We ran r2SCAN on NiPt2Sn4 (R-3m) and found that its enthalpy of formation is -0.41 eV atom⁻¹. We ran r2SCAN on LuNb5C6 (C2/m) and found that its enthalpy of formation is -0.66 eV atom⁻¹. When TiNbTe4 (P2/m) is calculated with r2SCAN+rVV10, the enthalpy of formation is -0.66 eV atom⁻¹. We ran PBEsol on NiZnAl4 (R-3m) and found that its enthalpy of formation is -0.21 eV atom⁻¹. When silver(I) orthoborate (Ag3BO3) (R32) is calculated with r2SCAN+rVV10, the enthalpy of formation is -0.99 eV atom⁻¹. We ran r2SCAN+U on Ba2Fe2SiO7 (Cmm2) and found that its enthalpy of formation is -2.64 eV atom⁻¹. We ran r2SCAN+U on K2FeV2O7 (P-421m) and found that its enthalpy of formation is -2.30 eV atom⁻¹. We ran r2SCAN on Ca3OsN3 (Cmcm) and found that its enthalpy of formation is -0.88 eV atom⁻¹. When Gd4Sc4W3MoO24 (P1) is calculated with r2SCAN, the enthalpy of formation is -3.22 eV atom⁻¹. We ran r2SCAN+rVV10 on ZnAlNOF6 (Pnma) and found that its enthalpy of formation is -2.51 eV atom⁻¹. We ran r2SCAN on Ga2BiSb2 (P3m1) (no spin) and found that its enthalpy of formation is -0.14 eV atom⁻¹. We ran PBEsol on Mg3Hf2N4 (R-3m) and found that its enthalpy of formation is -1.33 eV atom⁻¹. We ran r2SCAN on Au4Be3 (I-43d) and found that its enthalpy of formation is 0.04 eV atom⁻¹. When SrMg2TeO6 (C2/m) is calculated with r2SCAN, the enthalpy of formation is -2.38 eV atom⁻¹. We ran r2SCAN on Li2CuVS4 (I-42m) and found that its enthalpy of formation is -1.03 eV atom⁻¹. We ran r2SCAN on CsHgAlSe3 (P21/c) and found that its enthalpy of formation is -0.98 eV atom⁻¹.